According to derived from the RPA on the volume (on r2SCAN's orbitals), orthorhombic MgGeN2 (Pna21) has a density by the RPA of 4.42 g/cm³. In the lab, it shows a density of 4.41 g/cm³ (X-ray density, X-ray powder diffraction).

According to r2SCAN, K2MgSiO4 (C2221) has an energy of formation of -2.66 eV per atom.

According to r2SCAN, Sr2TiVN4 (P4/nmm) has a density of 4.84 g/cm³, an energy above competing phases of 69 meV/atom, a cohesive energy of 5.45 eV/atom and a states at Fermi level of 0.11 per eV per atom.

At the r2SCAN level, ZrMnB4 (Pbam) shows an energy of formation of -0.70 eV per atom.

According to r2SCAN, the (102) surface of SrAu2S2 (I41/amd) has a surface energy of 0.54 J/m².

According to PBEsol+DMFT at 600 K with a fixed double counting, Sc2TiN3 (I4/mmm) has a magnetic ions' share of the states at the poorer edge of the gap by DMFT, taken as 0 if there is no gap or a wide band sets it of 0.00 %.

At the r2SCAN level, the (0001) surface plane of LiBC (P-6m2) shows a work function of 1.86 eV.

According to AFQMC on cohesion (with the RPA's size correction), CaIrO3-type Al2O3 has a cohesive energy by AFQMC of 6.15 eV per atom and a share of the cohesive energy that comes from correlation of 32 %. In the lab, Al2O3 (phase not stated) shows a cohesive energy of 6.39 eV per atom.

At the r2SCAN+rVV10 level, V2OS3 (P-6m2) shows a volume of 15.3 Å³ per atom.

At the r2SCAN level, AlF3 (Cmcm) shows a net moment of 0.00 μB per atom.

According to r2SCAN, SrY2Te4 (C2/m) has a bulk modulus of 28 GPa.

At the r2SCAN level, BeScON (Pca21) shows a density of 3.70 g/cm³, an energy above competing phases of 104 meV/atom and a cohesive energy of 6.34 eV/atom.

At the r2SCAN level, TiNbSn2 (C2) shows a density of 7.74 g/cm³, an energy above competing phases of 23 meV/atom, a cohesive energy of 4.66 eV/atom and a states at Fermi level of 0.38 per eV per atom.

According to r2SCAN, SrTeF6 (P21/c) has a volume of 14.3 Å³ per atom.

According to r2SCAN, Sc4NbB4O3 (P-3m1) has a density of 4.89 g/cm³, an energy above competing phases of 36 meV/atom, a cohesive energy of 6.71 eV/atom and a states at Fermi level of 0.26 per eV per atom.

At the r2SCAN+rVV10 level, Ir3BSb (P21/m) shows an energy of formation of 0.07 eV per atom.

At the r2SCAN level, Ga7Ge2 (Pmma) shows an energy of formation of 0.12 eV per atom.

At the r2SCAN+rVV10 level, NiAlSb (P4/nmm) shows an energy of formation of -0.21 eV per atom.

At the HSE06 level, w-InN shows a computed band gap of 0.67 eV. Measurements on it find a band gap of 0.7 eV (approximate).

According to G₀W₀@r2SCAN, Mg2ScNbO6 (R3) has a computed excess of the least direct gap over the band gap by G0W0, before the exciton of 0.05 eV.

At the r2SCAN+U level, LiLa2MnO6 (R-3) shows a volume of 11.4 Å³ per atom.

According to r2SCAN, Cs4WS5 (P21) has a density of 3.50 g/cm³, an energy above competing phases of 40 meV/atom and a cohesive energy of 3.73 eV/atom.

At the r2SCAN level, Ga5Ge3 (P2/m) (spin polarization neglected) shows a volume of 21.4 Å³ per atom.

According to r2SCAN, In2B3 (C2/m) has a volume of 15.5 Å³ per atom.

At the r2SCAN+rVV10 level, VSbF8 (C2) shows an energy of formation of -2.77 eV per atom.

According to r2SCAN, the (100) surface plane of V2MoIn (Fm-3m) has a surface energy of 2.08 J/m².

According to r2SCAN, the (21-30) surface plane of β-Si3N4 has a surface energy of 2.44 J/m². As measured, Si3N4 (phase not stated) has a mean surface energy of 1.8 J/m² (powder, clean, not oxidised).

According to r2SCAN+rVV10, the (11-20) surface plane of MnNb3Se8 (R3m) has a surface energy of 1.16 J/m².

According to r2SCAN, In2NbO5 (Cc) has a density of 6.08 g/cm³, an energy above competing phases of 48 meV/atom and a cohesive energy of 5.40 eV/atom.

At the HSE06 level, LaNdMn2As2Te2 (P21/m) (remark: 4f levels left out) shows a computed least direct gap of 0.74 eV and a computed band gap with spin-orbit coupling of 0.59 eV.

At the r2SCAN level, ZrSi2N4 (P6122) shows an energy of formation of -1.27 eV per atom.

At the r2SCAN+DMFT at 600 K with a fixed double counting level, Ti4MnGa3 (P4/mmm) (double counting: fixed, bands: r2scan, kelvin: 600) shows a magnetic ions' share of the states at the poorer edge of the gap by DMFT, taken as 0 if there is no gap or a wide band sets it of 0.00 %.